Compound; Symmetry; System; Theory; Density of states N(E) averaged over approximately EF ± 0.4 eV [states/eV per atom]
BaSrMgZnN; Pmm2; 2 + 2 superlattice; r²SCAN; 0.621